Calculated properties

1. HfZrO4 [Pc], Sr on Hf's site next to interstitial H, polar orthorhombic phase, Hf and Zr in alternate (001) planes, charge -1: r2SCAN Bader charge of Hf (one atom 3.0 Å from the defect's centre) 2.64 e, Bader charge of O (one atom 3.1 Å from the defect's centre) -1.34 e, Bader charge of O (one atom 3.2 Å from the defect's centre) -1.35 e, Bader charge of O (mean over 3 atoms 3.5 Å from the defect's centre) -1.33 e, Bader charge of Zr (one atom 3.8 Å from the defect's centre) 2.65 e, Bader charge of Hf (one atom 4.1 Å from the defect's centre) 2.64 e
2. cristobalite-like GeSe2 [I-42d], Ag on Ge's site: HSE06 (remark: this charge state isn't settled) distance from the Ag atom to its nearest neighbour, Se (charge -3) 2.62 Å, displacement of the Ag atom from the lattice site (charge -3) 0.02 Å
3. amorphous Al2O3 film with W(110) top and bottom electrodes and 6.2 × 10¹⁴ cm⁻² of extra oxygen, W atom (bonded to 2 O at 2.10 to 2.17 Å and 7 W at 2.64 to 3.19 Å; bonded to the added O; in the electrode's outer plane) at interstitial O (1.4 Å outside the electrode's outer plane) in a stack: PBEsol ΔSCF on r²SCAN geometries (remark: atoms' shifts narrowly missed their lab check; one small model of the interface; the stack has a lower, rebuilt form) core-level W 4f7/2 binding energy (from the Fermi level, calibrated to one measured line) 31.32 eV, core-level W 4f binding-energy shift (relative to the mean line inside the electrode without the defect) 0.17 eV, initial-state part of the W 4f shift (relative to the mean line inside the electrode without the defect) 0.29 eV, final-state (screening) part of the W 4f shift (relative to the mean line inside the electrode without the defect) -0.12 eV
4. the reaction MoH2Cp2* → MoH2(Cp)* + (Cp)* on Mo(321) precovered with 10.8 H per nm², 1.67 nm² cell: harmonic transition-state theory on r²SCAN+rVV10//rev-vdW-DF2 (remark: the same calculation in rev-vdW-DF2 missed its lab check on clean surfaces' barriers; an adsorbate's ring lies on the surface, and has nearly left its metal; may be too fast, as any rise to the separated fragments isn't counted) log10 of the forward rate constant in s⁻¹ (200 °C) 12.2, log10 of the forward rate constant in s⁻¹ (300 °C) 12.3, log10 of the forward rate constant in s⁻¹ (400 °C) 12.3
5. Pt at the Cu(111)/TaN(0001) coincidence interface with Ta-terminated WC-type TaN, one solute atom per 0.66 nm², matched at 4:3 surface cells, rotated by 30°, TaN strained by -0.6% and -0.6%: PBEsol (remark: not checked against measurements; an idealized interface, with no sites tried inside the TaN) segregation energy from a substitutional site in bulk Cu (negative if bound) (most stable site) -0.43 eV
6. GaN(0001) slab with a mixed top termination of 75% Ga–OH and 25% Ga–H2O, Mo atom (in F6Mo; bonded to 6 F, and to O of the surface) of reacted MoF6 (turned into F6MoO (with O from the slab, on Ga)), coverage 0.95 per nm²: HSE06 ΔSCF on r²SCAN+rVV10 geometries (remark: its lab check passed, but had no case like this; the slab has an unscreened polarization field; the surface is metastable, as it has a lower form; the slab's own field lowers the top's lines by roughly 0.2 eV against the substrate's; its calibration, in a metal, may not carry over; other products may be lower; less sure, as electrons probably drifted into a level that the hole pulls down; functionals disagree widely; less sure for a transition metal in a compound) core-level Mo 3d5/2 binding energy (from the vacuum level of the adsorbate-free surface, calibrated to one measured line) 240.30 eV
7. atomic H adsorbed on Al-terminated θ-CuAl2(001) precovered with 19.2 H per nm², 1.46 nm² cell: RPBE//rev-vdW-DF2 (remark: the same calculation in rev-vdW-DF2 missed its lab check on clean surfaces) formation energy (against H2(g)) 0.15 eV, change in adsorption energy from the clean surface (positive if weaker) 0.18 eV
8. amorphous HfO2 with 6.7 OH per nm², then modified (OH replaced by Cl: 3.3 per nm²), recoil ejection of HfCl from the surface, kick along the outward normal to the group HfCl as a whole with ligands that it shared with its neighbours, which has 5 Hf-O, 1 Hf-Cl and 1 Cl-Hf bonds to the surface and whose Hf lies 3.39 Å below the highest atom, 1.19 nm² cell at 0 K, one trajectory after a recoil of 14.33 eV: r²SCAN molecular dynamics (remark: may be off, as the trajectory didn't conserve energy well; a learned potential made the glass) gain in potential energy (at 14.8 fs) 2.01 eV, gain in potential energy (at 31.3 fs) 4.79 eV, gain in potential energy (at 52.3 fs) 7.30 eV, gain in potential energy (at 77.8 fs) 8.73 eV, gain in potential energy (at 107.8 fs) 9.36 eV, gain in potential energy (at 140.8 fs) 8.25 eV
9. HfAl2O5 glass, reaction Al-O + H2 → Al-H + H-O of one molecule with one Al-O bond, at one 1.73 Å bond picked for a low product, with the attacked Al bonded to 4 O, and the leaving O to 3 Al at angles of 116° and 125° to the bond: PBE0-D3(BJ) on r²SCAN+rVV10 geometries (remark: the same calculation in r2SCAN+rVV10 missed its lab check on reaction energies; a learned potential made the glass; other bonds change too; the search is unsure in glasses with a metal; the attacked bond doesn't fully break) reaction energy (from the free gas and the empty glass, negative if favourable) 0.45 eV
10. SiO2 on the {0001} faces of 4H-SiC, O atom (bonded to 1 Si at 1.59 Å and 1 Sb at 1.94 Å with an angle of 142°; bonded to the added Sb; 4.8 Å into the amorphous SiO2 from the interface at the Si face (0001) of 4H-SiC) at a Si dangling bond (backed by three O) with Sb in place of the Si (charge 0; 4.8 Å into the amorphous SiO2 from the interface at the Si face (0001) of 4H-SiC) in a stack: HSE06 (remark: one small model of the interface) intrinsic-atomic-orbital (IAO) charge of O (ground state) -0.93 e
11. beta-gallium oxide, Li_Ga-Fe_Ga associate, charge +1, spin 3, on the Ga site with 4 O at a mean 1.84 Å and the Ga site with 6 O at a mean 2.00 Å, about C1 symmetry, nucleus: O with 2 Ga at 1.82 to 1.96 Å and 1 Fe at 1.97 Å, 1.97 Å from the atom with the most spin: HSE06 isotropic ¹⁷O hyperfine coupling a -12.4 MHz, axial ¹⁷O hyperfine coupling b (A∥ = a + 2b) -2.00 MHz, quadrupole coupling eQVzz/h of ¹⁷O 4.92 MHz, field-gradient asymmetry η 0.51, net spin on the atom (in its Voronoi cell) 0.142 electrons, net s spin on the atom (in its PAW sphere) 0.009 electrons
12. 4H-silicon carbide, H_i-V_Si associate, in its lowest form at each charge: HSE06 (remark: not checked against measurements) lowest principal value of the elastic dipole (positive if it expands the crystal) (charge -2, Fermi level at the valence band top) 0.8 eV, middle principal value of the elastic dipole (positive if it expands the crystal) (charge -2, Fermi level at the valence band top) 3.9 eV, highest principal value of the elastic dipole (positive if it expands the crystal) (charge -2, Fermi level at the valence band top) 12.6 eV
13. amorphous In-Zn-O with In:Zn = 5:1, In atom (bonded to 6 O; 3.24 Å from the defect) at an O vacancy holding one H (charge +1; as H on metal; the missing O was bonded to 1 In and 2 Zn; nearest metals Zn at 1.8 Å, Zn at 1.9 Å, In at 2.0 Å, In at 3.2 Å and In at 3.7 Å): r2SCAN (remark: not checked against measurements; a learned potential made the glass; without the cell's charged background, about 0.2 eV higher per unit of positive charge; with the core hole its sign may differ) initial-state In 1s binding-energy shift (relative to its element's mean in the defect-free film) -0.21 eV, initial-state In 1s binding-energy shift (relative to the same atom without the defect) -0.39 eV
14. amorphous SiOCN containing 11 atomic percent hydrogen (modeled as Si40O40N18C10H14), reaction Si-N + CH3OH → Si-OCH3 + H-N of one molecule with one Si-N bond, at one 1.72 Å bond picked as typical, with the attacked Si bonded to 2 O and 2 N, and the leaving N to 3 Si at angles of 122° and 127° to the bond: PBE0-D3(BJ) on r²SCAN+rVV10 geometries (remark: the glass is a bond-switching model; the attacked bond doesn't fully break) theoretical gap of the cell at Γ (at the transition state) 5.95 eV, theoretical gap of the cell at Γ (in the product) 5.76 eV
15. amorphous In-Ga-Zn-O (In:Ga:Zn = 3:2:1), Ga atom (with a share of the trapped electrons; neighbours O at 1.83, 1.89 and 1.91 Å; nearest metal Ga at 2.44 Å; 1.66 Å from the defect) at an O vacancy (charge 0; the missing O was bonded to 2 In and 2 Ga; nearest metals Ga at 1.7 Å, Ga at 1.8 Å, In at 2.0 Å, In at 2.4 Å and In at 3.5 Å): LAK on r²SCAN geometries (remark: such values missed their lab check; a learned potential made the glass; includes a lasting rearrangement of the glass) quadrupole coupling C_Q of ⁷¹Ga 21.3 MHz, field-gradient asymmetry η 0.28
16. otherwise bare InAs(110), reaction Ga(CH3)2* → GaCH3* + CH3* (decomposition of an adsorbed fragment; the group's CH3 moves to a surface In atom that is bonded to its site, and its Ga atom bonds to a surface As atom that is two bonds from its site) at two bonded surface atoms (In-CH3 and As-Ga(CH3)2), 1.57 nm² cell: transition-state theory on r²SCAN+rVV10 (remark: this method missed its lab check on barriers) log10 of the rate constant of crossing the barrier in s⁻¹ (400 °C) 5.5, log10 of the rate constant of crossing the barrier in s⁻¹ (550 °C) 6.8, log10 of the rate constant of crossing the barrier in s⁻¹ (700 °C) 7.8
17. the gas-phase protolysis Ti(CH3)Cl3 + CH3OH → Ti(CH3O)(CH3)Cl2 + HCl: transition-state theory with Eckart tunneling on ωB97M-V//ωB97X-D3(BJ) (remark: this method missed its lab check on rates) log10 of the reaction probability per collision (100 °C, high-pressure limit) -7.3, log10 of the reaction probability per collision (200 °C, high-pressure limit) -6.8, log10 of the reaction probability per collision (300 °C, high-pressure limit) -6.5, log10 of the reaction probability per collision (400 °C, high-pressure limit) -6.2
18. initially bare Si(100), with buckled dimers (p(2×2)), after adding 13.5 F per nm², one impact of a neutral 50 eV Ar atom, incident at 55° from the normal, on a line that passes 1.98 Å from F 1.0 Å above the top and 0.81 Å from F 0.9 Å above the top, slab at 0 K: r²SCAN molecular dynamics (remark: the slab is thin for this impact; one trajectory, not a mean) greatest depth of the Ar (below the host's highest atom, negative above it) -1.31 Å
19. a single Bi adatom on diamond(111), with one H on each top C atom: HSE06//r²SCAN+rVV10 (remark: the same calculation in r2SCAN+rVV10 missed its lab check on barriers; a barrier under about 0.01 eV isn't resolved) hopping diffusion barrier in the easiest direction 0.000 eV
20. α-cristobalite SiO2(101) with 4.9 NH2 per nm², etch step (*O)3Si(NH2) + HCl(g) → (*O)3SiCl + NH3(g) (HCl replacing NH2), 1.63 nm² cell: HSE06-D3(BJ)//r²SCAN+rVV10 with a CCSD(T) cluster correction (remark: r2SCAN+rVV10 missed its lab check on barriers; a higher saddle may lie on the way; a lower path may exist; a proton is already shared or passed in the adsorbed state; the saddle covers only a later part of the step; the surface is metastable, as it has a lower form) activation barrier (from the adsorbed state) 1.13 eV
21. reaction Al(acac)I* → Al(acac)* + I* on Al-terminated Ni2Al3(10-11), acac: acetylacetonate: rev-vdW-DF2 (remark: this method missed its lab check; the saddle is mainly another motion than the bond's breaking) activation barrier from the adsorbed reactant 0.44 eV
22. amorphous In-Ga-O with In:Ga = 1:5, Ga atom (neighbours O at 1.87, 1.87 and 1.91 Å; H at 1.62 Å; nearest metal Ga at 2.98 Å; 1.62 Å from the defect) at an O vacancy holding one H (charge -1; as H on metal; the missing O was bonded to 3 Ga; nearest metals Ga at 1.8 Å, Ga at 1.8 Å, Ga at 2.6 Å, Ga at 3.4 Å and Ga at 3.5 Å): LAK on r²SCAN geometries (remark: such values missed their lab check; a learned potential made the glass; metals trap two of the electrons, and in HSE06 such forms are almost never as stable as charge +1; includes a lasting rearrangement of the glass) quadrupole coupling C_Q of ⁷¹Ga 9.6 MHz, field-gradient asymmetry η 0.76
23. BaO:Ca (rock salt, 1 Ca_Ba in 16 f.u.), stress-free, space group R3m, pseudocubic axes a ≤ b ≤ c: LDA (remark: not checked against measurements) lattice constant a 5.403 Å, lattice constant b 5.403 Å, lattice constant c 5.403 Å, volume per formula unit 39.44 Å³
24. zinc-blende BP [F-43m], Pd on B's site: DD-RSH-CAM (remark: less sure for a partly filled d or f shell; a charge may not be stable) transition level above valence band (+2/+1) 0.07 eV, transition level below conduction band (+2/+1) 1.89 eV
25. reaction (Cp)* → cyclo[CCHCHCHCH]* + H* on Al-terminated RuAl(100) precovered with 3.7 I per nm², 1.07 nm² cell: RPBE//rev-vdW-DF2 (remark: not checked against measurements) reaction energy (each species adsorbed separately) 0.72 eV
26. a single Cu adatom on monolayer 1T-ZrS2: rev-vdW-DF2 (remark: the same calculation in r2SCAN+rVV10 missed its lab check on metal adatoms) adsorption energy from the free atom (negative if bound) -2.920 eV
27. InGaZnO4 (amorphous, low density, 5.53 g/cm³), O atom (neighbours Ga at 1.83 Å (which has 4 O), Ga at 1.89 Å (4 O), In at 2.20 Å (6 O)), defect-free, quenched sample 5, 1 eV broadening, energy scale calibrated to ZnO's measured peak: r²SCAN with a full core hole (remark: such values missed their lab check; a learned potential made the glass) onset of the O K-edge absorption (where the cross-section reaches 0.25 Mb) 532.49 eV, centroid of the O K-edge absorption (over 528 to 548 eV) 538.42 eV, peak energy of the O K-edge absorption (1st of 2 peaks) 534.4 eV, peak energy of the O K-edge absorption (2nd of 2 peaks) 536.6 eV
28. amorphous Ga-Zn oxide (Ga:Zn = 1:5), O atom (bonded to 4 Zn; to 5 Zn without the defect; 2.99 Å from the defect) at interstitial H (charge +1; as a hydroxyl; nearest metals Zn at 2.4 Å, Zn at 2.5 Å, Zn at 2.6 Å, Zn at 2.8 Å and Zn at 2.8 Å): LAK on r²SCAN geometries (remark: such values missed their lab check; a learned potential made the glass) quadrupole coupling C_Q of ¹⁷O 2.57 MHz
29. amorphous Al2O3 with 7.2 OH per nm², Si atom (in a molecule with no bond to the surface; bonded to 3 H and N) of intact adsorbed SiH3(NiPr2), coverage 0.90 per nm²: PBEsol ΔSCF on r²SCAN+rVV10 geometries (remark: not checked against measurements; one small patch, and a learned potential made the glass; the surface is metastable, as it has a lower form) core-level Si 2p3/2 binding-energy shift (relative to Si bonded to 3 H and N in gaseous SiH3(NiPr2)) -0.32 eV
30. Y adatom on Pt(100): transition-state theory on r²SCAN+rVV10 (remark: this method missed its lab check on barriers; the prefactor is assumed, and may be tenfold off) rate per path of exchange with a surface atom (25 °C) 0.0033 s⁻¹, rate per path of exchange with a surface atom (100 °C) 3.2 s⁻¹, rate per path of exchange with a surface atom (250 °C) 8200 s⁻¹, rate per path of exchange with a surface atom (400 °C) 640000 s⁻¹
31. reaction Ni(dmap)* → Ni(CH3N(CH3)CH2C(CH3)O)* + H* on Al-terminated NiAl(100), dmap: 1-dimethylamino-2-propoxide: optB88-vdW//rev-vdW-DF2 (remark: the same calculation in rev-vdW-DF2 missed its lab check; the barrier may be too low, as DFT didn't follow the whole path) activation barrier from the adsorbed reactant 1.43 eV
32. an extra Re atom in amorphous Ti47N33O20, relaxed from the largest voids, mean over sites: RPBE on r²SCAN geometries (remark: the same calculation in r2SCAN missed its lab check; a learned potential made the glass; a lower path may be missing; other atoms move most in some hops; single hops understate the barrier to diffusion) barrier of the easiest single hop 1.99 eV, solution energy at the easiest hop's saddle (against bulk Re) 4.31 eV